First-principles data

[harmonic transition-state theory on r2SCAN+rVV10//rev-vdW-DF2] reaction Al(CH3)3* → Al(CH3)2* + CH3* on Al-terminated γ-TiAl(110) precovered with 8.8 Cl per nm², A = 1.37 nm² (remark: the same calculation in rev-vdW-DF2 missed its lab check on clean surfaces' barriers; the surface itself rearranges; the layer rearranges into a lower form than its reference; an adsorbed state may be short-lived; the layer has a lower arrangement that the search missed; counts from the reactant's rearranged layer; the search may have missed a lower arrangement of the layer; may include a further rebuilding of the surface; the layer is metastable; the slab's lower magnetic state isn't used): log10 of the forward rate constant in s⁻¹ (200 °C) = 6.6, log10 of the forward rate constant in s⁻¹ (300 °C) = 7.7, log10 of the forward rate constant in s⁻¹ (400 °C) = 8.5
[r2SCAN] CdSe:Br (wurtzite, P6₃mc) with Br replacing 2.78% of the Se atoms (4.9×10²⁰ cm⁻³), periodic impurity array (q = 0), undoped r2SCAN+rVV10 latt. params., w/o SOC (remark: not checked against measurements): Fermi level above the conduction band edge (undoped host with as many electrons in rigid bands) = 1.096 eV, density of states at the Fermi level (undoped host with as many electrons in rigid bands) = 1.1e+21 per eV per cm³
[HSE06] InGaZnO4 (space group P2/m), Li on Zn's site next to interstitial F, Ga and Zn ordered in rows, charge -1, spin 1/2, about C1 symmetry, nucleus: O with 1 Ga at 1.86 Å and 2 Zn at 1.98 to 2.03 Å, 2.31 Å from the atom with the most spin: principal ¹⁷O hyperfine value (smallest in size) = -20.2 MHz, principal ¹⁷O hyperfine value (middle in size) = -20.3 MHz, principal ¹⁷O hyperfine value (largest in size) = -132 MHz, core-polarization part of the isotropic ¹⁷O hyperfine coupling = 31.6 MHz
[r2SCAN on HSE06 geometries] AlN, Mn substituting for Al, charge -1, spin 5/2, about C3v symmetry, nucleus: Mn with 4 N at 2.06 to 2.08 Å, part of the defect and with the most spin (remark: transition-metal guests' couplings missed their lab check; the orbital term is left out, and may be large): isotropic ⁵⁵Mn hyperfine coupling a = -74.1 MHz, axial ⁵⁵Mn hyperfine coupling b (A∥ = a + 2b) = 0.17 MHz
[LAK on r2SCAN geometries] a-In–Ga–Zn–O with cation ratio In:Ga:Zn = 1:4:1, Ga atom (bonded to 5 O; 3.48 Å from the defect) at an O vacancy (charge 0; the missing O was bonded to 1 In, 2 Ga and 1 Zn; nearest metals Ga at 1.5 Å, Zn at 1.7 Å, Ga at 2.3 Å, In at 2.3 Å and Ga at 3.5 Å) (remark: such values missed their lab check; a learned potential made the glass): quadrupole coupling C_Q of ⁷¹Ga = 24.3 MHz
[RPBE//r2SCAN+rVV10] fivefold site of ScF3(100), ligand transfer F* + Zn(CH3)2 → CH3* + ZnF(CH3), which hands CH3 to a top Sc atom (originally bonded to 5 F), cell area 1.62 nm² (remark: not checked against measurements; the product has a lower form): reaction energy (from the separated reactants to the separated products) = 2.12 eV
[HSE06 on r2SCAN geometries] a-In–Ga–Zn–O with cation ratio In:Ga:Zn = 3:1:1, O atom (bonded to 1 In, 1 Ga and 1 Zn; 3.38 Å from the defect) at an O vacancy holding one H (charge -1; as H on metal; the missing O was bonded to 2 In and 1 Ga; nearest metals In at 2.0 Å, Ga at 2.2 Å, In at 2.3 Å, In at 3.4 Å and Ga at 3.6 Å) (remark: such values missed their lab check; a learned potential made the glass; metals trap two of the electrons, and in HSE06 such forms are almost never as stable as charge +1): quadrupole coupling C_Q of ¹⁷O = 5.52 MHz
[binary-encounter-Bethe (BEB) theory on G0W0 levels//ωB97X-D3(BJ)] gaseous Cu(nacnac)(CO), name: carbonyl(N,N'-dimethyl-2,4-pentanediiminato)copper (remark: not checked against measurements): total electron-impact ionization cross section at 50 eV = 27.6 Å², total electron-impact ionization cross section at 70 eV = 29.9 Å², total electron-impact ionization cross section at 100 eV = 29.8 Å², total electron-impact ionization cross section at 200 eV = 25.0 Å², total electron-impact ionization cross section at 500 eV = 15.5 Å², total electron-impact ionization cross section at 1000 eV = 9.68 Å²
[r2SCAN] amorphous indium gallium oxide with an atomic In:Ga ratio of 1:1, O atom (bonded to 2 In and 1 Ga; 3.07 Å from the defect) at interstitial H (charge -1; as a hydroxyl; nearest metals Ga at 2.6 Å, In at 2.6 Å, In at 2.6 Å, Ga at 3.1 Å and In at 3.2 Å) (remark: such values missed their lab check; a learned potential made the glass; it may ionize in a larger cell; metals trap two of the electrons, and in HSE06 such forms are almost never as stable as charge +1; includes a lasting rearrangement of the glass): quadrupole coupling C_Q of ¹⁷O = 5.38 MHz, field-gradient asymmetry η = 0.07
[rev-vdW-DF2] heterostructure of monolayer HfS2 on polar monolayer CuBiP2S6, cells: √3×√3 on 1×1, rotation: 30°, strained to fit: polar layer, its dipole: away from HfS2, its contact side: without Cu (remark: not checked against measurements): valence band offset (HfS2's edge minus the polar layer's) = -0.126 eV, valence band edge of HfS2 relative to the vacuum below the polar layer = -6.196 eV, conduction band offset (HfS2's edge minus the polar layer's) = -0.980 eV, conduction band edge of HfS2 relative to the vacuum below the polar layer = -5.000 eV
[HSE06 on r2SCAN geometries] a-In–Ga–Zn–O with cation ratio In:Ga:Zn = 2:1:3, Ga atom (neighbours O at 1.85, 1.93, 1.94 and 2.05 Å; H at 1.65 Å; nearest metal Zn at 2.70 Å; 1.65 Å from the defect) at interstitial H (charge -1; as H on metal; nearest metals Ga at 1.6 Å, In at 1.9 Å, Zn at 2.7 Å, Zn at 3.0 Å and Ga at 3.2 Å) (remark: such values missed their lab check; a learned potential made the glass; usually not the lowest form at this charge; the sign means little, as η is near 1): quadrupole coupling C_Q of ⁷¹Ga = -12.8 MHz, field-gradient asymmetry η = 0.98
[optB88-vdW//rev-vdW-DF2] reaction Ni(acac)2* → Ni(CH3C(O)CHC(CH2)O)(acac)* + H* on Ni/Si-terminated NiSi(111) precovered with 5.2 Cl per nm², 1.54 nm² cell, acac: acetylacetonate (remark: the same calculation in rev-vdW-DF2 missed its lab check on clean surfaces' barriers; the layer rearranges into a higher form than its reference, and a lower one may exist; the search may have missed a lower arrangement of the layer; any barrier to entering the layer is left out): energy of the transition state relative to the gas-phase reactant = -0.10 eV
[DD-PBE0 on HSE06 geometries] monoclinic HfO2 (space group P21/c), Ca on Hf's site next to Zr on Hf's site, charge -1, spin 1/2, about C1 symmetry, nucleus: Hf with 7 O at 1.97 to 2.27 Å, 2.12 Å from the atom with the most spin (remark: this charge is never the stable one; the isotropic part lacks core polarization): isotropic ¹⁷⁷Hf hyperfine coupling a = -22.1 MHz, axial ¹⁷⁷Hf hyperfine coupling b (A∥ = a + 2b) = 1.74 MHz
[HSE06 ΔSCF on HSE06+D3(BJ) geometries] amorphous Al2O3 film on a monolayer of WSe2, Al atom (bonded to 4 O at 1.71 to 1.89 Å; 1.7 Å from the defect's centre; 2.0 Å into the amorphous Al2O3 from the interface) at an O dangling bond (backed by two Al) (charge -1; 1.3 Å into the amorphous Al2O3 from the interface) in a stack (remark: atoms' shifts narrowly missed their lab check; one small model of the interface; the frozen core made Al's shifts 12% off in test molecules): core-level Al 2p binding-energy shift (relative to the same atom without the defect) = -1.22 eV
[rev-vdW-DF2//r2SCAN+rVV10] ZnF2(101), reaction ZnCl* + F* + HCl(g) → ZnCl2* + HF(g) at a top Zn atom (originally bonded to 5 F), 1.32 nm² cell (remark: not checked against measurements; a state may be metastable): reaction energy of the ligand's uptake = -0.29 eV
[PBEsol ΔSCF on r2SCAN geometries] corundum (Al2O3), Mg–Cu complex (Mg_Al–Cu_i), charge 0, atom: O with 3 Al at 1.84 to 1.95 Å, 1 Cu at 2.08 Å and 1 Mg at 2.09 Å, 2.1 Å from the defect (remark: such values missed their lab check): core-level O 1s binding-energy shift (relative to the perfect crystal) = -0.26 eV
[binary-encounter-Bethe (BEB) theory on G0W0 levels//ωB97X-D3(BJ)] gaseous Cr(CO)2, name: dicarbonylchromium (remark: not checked against measurements; spin-contaminated): total electron-impact ionization cross section at 8 eV = 0.408 Å², total electron-impact ionization cross section at 10 eV = 1.08 Å², total electron-impact ionization cross section at 12 eV = 1.72 Å², total electron-impact ionization cross section at 15 eV = 2.63 Å², total electron-impact ionization cross section at 20 eV = 4.61 Å², total electron-impact ionization cross section at 30 eV = 7.67 Å²
[rev-vdW-DF2] dissociation of adsorbed MoOBr2 into adsorbed MoBr2 and O on Mo/Si-terminated tetragonal MoSi2(110) (remark: this method puts whole depositions too far uphill): reaction energy (each species adsorbed separately) = 0.35 eV
[RPBE] Cl substituting for N at the Σ5 (210)[001] symmetric tilt grain boundary in rock-salt TiN, one solute atom per 0.80 nm² (remark: not checked against measurements): Rice-Wang change in the work of separation per solute atom (negative if embrittling) (solute at its most stable site on either fracture surface) = -2.47 eV
[r2SCAN] beta-Ga2O3 (space group C2/m), Re substituting for Ga, Ga site in a shell of 6 O, mean radius 2.00 Å, charge states +2 and +1 with net moments of 2 μB and 3 μB respectively: mass-weighted displacement ΔQ between the charge states (+2/+1) = 1.55 amu^½ Å, largest displacement of an atom between the charge states (+2/+1) = 0.10 Å
[HSE06-D3(BJ)//r2SCAN+rVV10] amorphous GaF3, reaction Ga* + 3 F* + H(Me2amd)(g) → Ga vacancy + GaF2(Me2amd)(g) + HF(g) (Me2amd = N,N'-dimethylacetamidinate) at a top Ga atom (originally bonded to 5 F), 1.39 nm² cell (remark: r2SCAN+rVV10 missed its lab check on which materials etch; one site of one small amorphous model): overall reaction energy per atom removed = 2.01 eV
[r2SCAN+rVV10//rev-vdW-DF2] H2O(ads) → OH(ads) + H(ads) on Ir(211) with 1.6 nm⁻² of preadsorbed hexafluoroacetylacetonate, 1.82 nm² cell, hfac: hexafluoroacetylacetonate (remark: the same calculation in rev-vdW-DF2 missed its lab check on clean surfaces' barriers; any barrier to entering the layer is left out): energy of the transition state relative to the gas-phase reactant = -0.30 eV
[rev-vdW-DF2] the reaction AlHF2* → AlHF* + F* on Al/Ru-terminated RuAl(110): Al-F distance in the transition state (breaking bond) = 2.75 Å, magnitude of the transition state's imaginary frequency (rigid slab) = 92 cm-1, net Bader charge on the adsorbate in the transition state = -0.09 e, zero-point correction to the forward barrier = -0.03 eV
[optB88-vdW//rev-vdW-DF2] adsorbed OH layer on ZrAl3(110) (D0₂₃ structure, Al-terminated), A = 1.47 nm² (remark: not checked against measurements; the surface itself rearranges; at best metastable in rev-vdW-DF2; lies above a mixture of thinner and denser layers in rev-vdW-DF2; may be far too high, as forms that rebuild the surface were set aside): mean formation energy per adsorbate (18.4 per nm², against H2O(g) and H2(g)) = -1.40 eV